Calculated properties

According to r²SCAN+rVV10, the etch step (*Si)2(*SiH)SiH + CF2(g) → (*Si)(*SiH)SiH-CF2-*Si (CF2 inserting into the Si-Si back bond) on mono-H-terminated Si(100)-(2×1) (one H bonded to each dimer atom) (in-plane supercell area: 1.18 nm2) (remark: this method missed its lab check on barriers) has an activation barrier relative to the adsorbed state of 0.16 eV, a saddle-point energy relative to the separated reactants of -0.03 eV, an Eb,rev of 1.76 eV and an overall activation energy, taken as the largest climb from any state to a later one of 0.16 eV.

According to harmonic transition-state theory on optB88-vdW//rev-vdW-DF2, the dissociation of adsorbed CHCHNH into adsorbed CHCHN and H on the Al/Ni-terminated NiAl(110) surface (remark: the same calculation in rev-vdW-DF2 missed its lab check on barriers) has a log10(kf/s⁻¹) at 200 °C of -0.2, a log10(kf/s⁻¹) at 300 °C of 2.1, a log10(kf/s⁻¹) at 400 °C of 3.7 and a log10(k_rev/s⁻¹) at 300 °C, per site at unit coverages of 3.6.

At the r²SCAN+rVV10 level, one Mo atom on free-standing monolayer 1H-MoSe2 with one Mo vacancy (as adsorbed) (remark: this method missed its lab check) shows an out-of-plane distance from the centre plane of the sheet of 2.42 Å.

According to detailed balance with unit sticking on rev-vdW-DF2, CH₃CHO adsorbed on Ni-terminated δ-Ni₂Si(100) (axes b < a < c) (remark: this method missed its lab check on binding energies) has a log10 of the desorption rate constant in s⁻¹ at 200 °C of 7.1, a log10 of the desorption rate constant in s⁻¹ at 300 °C of 8.7 and a log10 of the desorption rate constant in s⁻¹ at 400 °C of 9.7.

At the optB88-vdW on rev-vdW-DF2 geometries level, an ordered monolayer of the carboxylic acid C13H26O2 (R-COOH → RCOO* + ½ H2, R = dodecyl) on bare Cu(100) (4.51 molecules per nm², 2 per cell) (remark: this kind of calculation missed its lab check; such changes were mostly too negative; noisy by about 0.05 eV) shows a work function change upon coating of -0.68 eV.

According to transition-state theory with Eckart tunneling on ωB97M-V//ωB97X-D3(BJ), the bimolecular gas-phase exchange ZrCl₄ + Zn(C₂H₅)₂ → Zr(C₂H₅)Cl₃ + Zn(C₂H₅)Cl (remark: not checked against measurements; overstated, as the saddle lies below the reactants) has a log10 of the high-pressure-limit rate constant (cm³ molecule⁻¹ s⁻¹) at 100 °C of -13.2, a log10 of the high-pressure-limit rate constant (cm³ molecule⁻¹ s⁻¹) at 200 °C of -13.7, a log10 of the high-pressure-limit rate constant (cm³ molecule⁻¹ s⁻¹) at 300 °C of -13.9 and a log10 of the high-pressure-limit rate constant (cm³ molecule⁻¹ s⁻¹) at 400 °C of -14.1.

According to harmonic transition-state theory on r²SCAN+rVV10//rev-vdW-DF2, the reaction Ru(cyclo[CCHCHCHCHCH])* → Ru* + cyclo[CCHCHCHCHCH]* on Ru/Si-terminated CsCl-type RuSi(110) (remark: the same calculation in rev-vdW-DF2 missed its lab check on barriers) has a log10(kf/s⁻¹) at 200 °C of -1.8, a log10(kf/s⁻¹) at 300 °C of 0.7, a log10(kf/s⁻¹) at 400 °C of 2.5 and a log10(k_rev/s⁻¹) at 300 °C, per site at unit coverages of 5.1.

According to B2GP-PLYP-D3(BJ)//ωB97X-D3(BJ), the gas-phase ion-pair formation e⁻ + RuMe(CO)2 → RuMe(CO)⁻ + CO⁺ + e⁻ (remark: not checked against measurements; a ground state's spin is unsure) has a thermochemical threshold Eth(0 K) of 14.54 eV.

At the HSE06//r²SCAN+rVV10 level, the reaction O(surface) + 2 HF(g) → 2 F(surface) + H2O(g) on initially bare amorphous HfO₂ surface after substitution of 2 F for each of 7.5 O atoms per nm² (in-plane supercell area: 1.20 nm2) (remark: not checked against measurements; a rebuilt layer, which a real surface needn't reach; one patch of a glass that a learned potential made; the slab may be too thin) shows a mean differential reaction energy over the range from zero to this coverage of -1.69 eV and a mean reaction energy between 5.0 nm⁻² and this coverage of -1.25 eV.

According to CCSD(T) with measured sublimation enthalpies and rev-vdW-DF2's formation energy of the solid, the reaction Ni(dmap)2(g) + 2 SiH3Cl(g) → NiSi2(s) + 2 CH3N(CH3)CH2C(CH3)O(g) + 3 H2(g) + 2 HCl(g) (dmap: 1-dimethylamino-2-propoxide) has a heat of reaction at 298 K (ΔH) of 1.33 eV.

According to optB88-vdW//rev-vdW-DF2, the reaction Pt(CH3)2(cod)(g) + 1/2 Si2H6(g) → PtSi(s) + 5 C2H2(g) + 11/2 H2(g) (cod: 1,5-cyclooctadiene) (remark: this method missed its lab check, putting depositions too far uphill) has an electronic energy of reaction of 10.86 eV, a Gibbs reaction energy at 200 °C, all gases at 1 bar each of 3.33 eV, a Gibbs reaction energy at 300 °C, all gases at 1 bar each of 2.04 eV and a Gibbs reaction energy at 400 °C, all gases at 1 bar each of 0.72 eV.

According to r²SCAN+rVV10, a surface Al atom (bonded to F and 4 O, and to S of the adsorbate; 1.7 Å below the adsorbate-free surface's top heavy atom) beside intact adsorbed EtSH on F/a-Al₂O₃ at 7.2 F atoms nm⁻² (adsorbed at an areal density of 0.90/nm²) (remark: one small patch, and a learned potential made the glass; the surface is metastable, as it has a lower form; a bond of the surface opens) has an interatomic distance between bonded Al and F atoms of 1.82 Å, a smallest bond length d(Al–O) of 1.84 Å, a largest bonded Al–O distance of 2.12 Å and a substrate–adsorbate bond distance d(Al–S) of 2.44 Å.